{"formula": "a-In–Ga–Zn–O with cation ratio In:Ga:Zn = 1:1:2", "case": "O atom (of a hydroxyl; neighbours Zn at 1.96 Å (which has 4 O), In at 2.13 Å (5 O); H at 0.979 Å; 0.98 Å from the defect) at interstitial H (charge +1; as a hydroxyl; nearest metals Zn at 2.3 Å, In at 2.5 Å, Zn at 2.6 Å, In at 2.7 Å and Zn at 3.2 Å)", "xc": "LAK on r²SCAN geometries", "remark": "such values missed their lab check; a learned potential made the glass; the sign means little, as η is near 1", "¹⁷O quadrupole coupling C_Q (eQV_zz/h) [MHz]": -5.66, "electric field gradient asymmetry parameter": 0.83}
{"formula": "amorphous In-Zn-O with In:Zn = 2:1", "case": "O atom (bonded to 2 In and 1 Zn; 3.09 Å from the defect) at an O vacancy holding one H (charge -1; as H on metal; the missing O was bonded to 3 In; nearest metals In at 2.0 Å, In at 2.0 Å, In at 2.2 Å, In at 3.3 Å and In at 3.8 Å)", "xc": "HSE06 on r²SCAN geometries", "remark": "such values missed their lab check; a learned potential made the glass; the structure isn't a minimum in HSE06; it may ionize in a larger cell; metals trap two of the electrons, and in HSE06 such forms are almost never as stable as charge +1; includes a lasting rearrangement of the glass", "¹⁷O quadrupole coupling C_Q (eQV_zz/h) [MHz]": 4.48}
{"formula": "a-InGaZnO4 at a low density of 5.24 g/cm³", "case": "O atom (bonded to 2 In and 1 Ga at 1.81 to 2.20 Å), pristine, quenched model 5", "xc": "LAK on r²SCAN geometries", "remark": "such values missed their lab check; a learned potential made the glass", "¹⁷O quadrupole coupling C_Q (eQV_zz/h) [MHz]": 5.14}
{"formula": "a-In–Ga–Zn–O with cation ratio In:Ga:Zn = 5:1:6", "case": "O atom (bonded to 4 In; 3.22 Å from the defect) at interstitial H (charge -1; as H on metal; nearest metals Zn at 1.7 Å, Zn at 1.7 Å, Zn at 1.8 Å, In at 2.9 Å and Zn at 3.3 Å)", "xc": "DFT-r2SCAN", "remark": "such values missed their lab check; a learned potential made the glass; usually not the lowest form at this charge; includes a lasting rearrangement of the glass", "¹⁷O quadrupole coupling C_Q (eQV_zz/h) [MHz]": -1.17, "electric field gradient asymmetry parameter": 0.25}
{"formula": "amorphous In-Ga-O with In:Ga = 1:2", "case": "O atom (bonded to 2 In and 1 Ga; 3.66 Å from the defect) at an O vacancy (charge +2; the missing O was bonded to 2 In and 2 Ga; nearest metals In at 2.1 Å, Ga at 2.4 Å, Ga at 2.5 Å, In at 2.5 Å and Ga at 3.6 Å)", "xc": "LAK on r²SCAN geometries", "remark": "such values missed their lab check; a learned potential made the glass", "¹⁷O quadrupole coupling C_Q (eQV_zz/h) [MHz]": 3.36}
{"formula": "a-In–Ga–Zn–O with cation ratio In:Ga:Zn = 3:1:1", "case": "O atom (bonded to 3 In and 1 Zn; 3.53 Å from the defect) at an O vacancy (charge 0; the missing O was bonded to 3 In and 1 Ga; nearest metals In at 2.1 Å, In at 2.1 Å, Ga at 2.2 Å, In at 2.4 Å and In at 2.6 Å)", "xc": "DFT-r2SCAN", "remark": "such values missed their lab check; a learned potential made the glass; it may ionize in a larger cell", "¹⁷O quadrupole coupling C_Q (eQV_zz/h) [MHz]": 2.53, "electric field gradient asymmetry parameter": 0.73}
{"formula": "a-In–Ga–Zn–O with cation ratio In:Ga:Zn = 10:1:1", "case": "O atom (bonded to 3 In and 1 Zn; 3.95 Å from the defect) at an O vacancy (charge 0; the missing O was bonded to 2 In and 1 Zn; nearest metals In at 1.7 Å, In at 1.9 Å, Zn at 2.1 Å, In at 3.4 Å and In at 3.5 Å)", "xc": "HSE06 on r²SCAN geometries", "remark": "such values missed their lab check; a learned potential made the glass; it may ionize in a larger cell", "¹⁷O quadrupole coupling C_Q (eQV_zz/h) [MHz]": -1.61}
{"formula": "a-In–Ga–Zn–O with cation ratio In:Ga:Zn = 4:1:1", "case": "O atom (bonded to 1 In, 1 Ga and 2 Zn; 2.64 Å from the defect) at an O vacancy holding one H (charge +1; as H on metal; the missing O was bonded to 3 In and 1 Ga; nearest metals In at 2.1 Å, Ga at 2.2 Å, In at 2.3 Å, In at 2.7 Å and Zn at 3.0 Å)", "xc": "HSE06 on r²SCAN geometries", "remark": "such values missed their lab check; a learned potential made the glass", "¹⁷O quadrupole coupling C_Q (eQV_zz/h) [MHz]": 2.68}
{"formula": "a-In–Ga–Zn–O with cation ratio In:Ga:Zn = 2:1:3", "case": "O atom (bonded to 1 In and 3 Zn; 3.57 Å from the defect) at an O vacancy (charge +2; the missing O was bonded to 1 In, 1 Ga and 2 Zn; nearest metals Zn at 2.1 Å, Zn at 2.1 Å, In at 2.4 Å, Ga at 2.6 Å and In at 3.0 Å)", "xc": "HSE06 on r²SCAN geometries", "remark": "such values missed their lab check; a learned potential made the glass", "¹⁷O quadrupole coupling C_Q (eQV_zz/h) [MHz]": -1.74}
{"formula": "amorphous Ga-Zn-O with Ga:Zn = 1:1", "case": "O atom (bonded to 3 Ga; 3.50 Å from the defect) at interstitial H (charge -1; as a hydroxyl; nearest metals Zn at 2.5 Å, Ga at 2.6 Å, Zn at 2.6 Å, Zn at 2.6 Å and Zn at 2.6 Å)", "xc": "HSE06 on r²SCAN geometries", "remark": "such values missed their lab check; a learned potential made the glass; it may ionize in a larger cell; metals trap two of the electrons, and in HSE06 such forms are almost never as stable as charge +1; includes a lasting rearrangement of the glass", "¹⁷O quadrupole coupling C_Q (eQV_zz/h) [MHz]": 5.99}
{"formula": "a-In–Ga–Zn–O with cation ratio In:Ga:Zn = 2:3:1", "case": "O atom (bonded to 3 Ga and 1 Zn at 1.85 to 2.22 Å), pristine, quenched model 1", "xc": "LAK on r²SCAN geometries", "remark": "such values missed their lab check; a learned potential made the glass", "¹⁷O quadrupole coupling C_Q (eQV_zz/h) [MHz]": 3.19}
{"formula": "amorphous In-Zn oxide (In:Zn = 1:2)", "case": "O atom (bonded to 1 In and 3 Zn; 3.19 Å from the defect) at interstitial H (charge -1; as a hydroxyl; nearest metals In at 2.6 Å, Zn at 2.7 Å, In at 2.8 Å, Zn at 2.8 Å and Zn at 2.9 Å)", "xc": "HSE06 on r²SCAN geometries", "remark": "such values missed their lab check; a learned potential made the glass; metals trap two of the electrons, and in HSE06 such forms are almost never as stable as charge +1; includes a lasting rearrangement of the glass", "¹⁷O quadrupole coupling C_Q (eQV_zz/h) [MHz]": -2.46}
{"formula": "amorphous In-Ga-O with In:Ga = 1:1", "case": "O atom (bonded to 2 In and 2 Ga; 2.76 Å from the defect) at an O vacancy holding one H (charge +1; as H on metal; the missing O was bonded to 1 In and 2 Ga; nearest metals Ga at 1.8 Å, In at 2.0 Å, Ga at 2.7 Å, Ga at 3.0 Å and In at 3.2 Å)", "xc": "HSE06 on r²SCAN geometries", "remark": "such values missed their lab check; a learned potential made the glass", "¹⁷O quadrupole coupling C_Q (eQV_zz/h) [MHz]": -2.96}
{"formula": "amorphous In-Ga-Zn oxide (In:Ga:Zn = 3:1:2)", "case": "O atom (bonded to 2 In and 1 Ga at 1.87 to 2.23 Å), defect-free, quenched sample 3", "xc": "HSE06 on r²SCAN geometries", "remark": "such values missed their lab check; a learned potential made the glass", "¹⁷O quadrupole coupling C_Q (eQV_zz/h) [MHz]": 5.33}
{"formula": "amorphous In-Ga-O with In:Ga = 3:1", "case": "O atom (bonded to 2 In and 1 Ga; to 3 In and 1 Ga without the defect; 2.69 Å from the defect) at interstitial H (charge -1; as H on metal; nearest metals In at 1.8 Å, In at 1.9 Å, Ga at 3.1 Å, In at 3.2 Å and In at 3.4 Å)", "xc": "HSE06 on r²SCAN geometries", "remark": "such values missed their lab check; a learned potential made the glass; usually not the lowest form at this charge; includes a lasting rearrangement of the glass", "¹⁷O quadrupole coupling C_Q (eQV_zz/h) [MHz]": -4.27}
{"formula": "am-Ga2O3", "case": "O atom (bonded to 3 Ga; 2.50 Å from the defect) (the lower in coupling of 2 such) at interstitial H (charge -1; as H on metal; nearest metals Ga at 1.5 Å, Ga at 1.9 Å, Ga at 2.9 Å, Ga at 3.2 Å and Ga at 3.3 Å)", "xc": "LAK on r²SCAN geometries", "remark": "such values missed their lab check; a learned potential made the glass; usually not the lowest form at this charge", "¹⁷O quadrupole coupling C_Q (eQV_zz/h) [MHz]": 5.56}